Calculated properties

anti-ThCr2Si2-type Gd2BiO2; r²SCAN+rVV10; bulk elastic modulus 76 GPa
LiLa2CoO6 in R-3, No. 148, element: O; r2SCAN; O vacancy formation energy E_vac at the surface 0.22 eV